The etch step (*O)SiF3 + FNO(g) → *ONO + SiF4(g) (FNO breaking the last Si-O back bond; once the site has reacted with 1 HF) on geminal-silanol-terminated α-quartz SiO2(0001) (9.7 OH nm⁻²) (1.44 nm² supercell) was studied in HSE06-D3(BJ)//r2SCAN+rVV10 with a CCSD(T) cluster correction (remark: not checked against measurements), where its adsorption energy ΔE_ads of the unreacted species (more negative = more strongly bound) equals -0.23 eV, its reaction energy from separated reactants to separated products equals 0.27 eV and its reaction energy ΔEr (free reactants to adsorbed products, desorption excluded) equals -0.14 eV.
The reaction Si-H* + Ti(C5Me5)(OMe)3 → Si-Ti(C5Me5)(OMe)2* + MeOH (ligand exchange on a hydrogen-ended surface) on (2×1) dimer reconstruction of silicon (100) bearing one chemisorbed hydrogen atom on each dimer atom (1.18 nm² surface cell) was studied in r2SCAN+rVV10 (remark: not checked against measurements), where its binding energy of the reactant to the surface (negative if bound) equals -0.73 eV, its reaction energy from separated reactants to separated products equals 0.65 eV, its reaction energy ΔE at the best site sampled, with reactants and products at infinite separation equals 0.40 eV, its energy of reaction with all products still adsorbed, relative to the isolated reactants equals 0.43 eV and its desorption energy of the gas-phase product equals 0.23 eV.
The etch step Cl2(g) → Cl (on a further Ge) + Cl (on a further Ge), with the surface's Ge-Ge and Ge-Ge parted, and Ge-F formed (the first reaction of Cl2 near the Ge-Ge back bond of (*Ge)GeF3; once the site has reacted with 2 F2) on mono-F-terminated Ge(111), one F per top-layer Ge (surface unit cell of 1.25 nm²) was studied in RPBE//r2SCAN+rVV10 (remark: not checked against measurements; an adsorbed atom starts beneath the surface), where its adsorption energy E_ads prior to reaction, with negative values for exothermic adsorption equals 0.58 eV.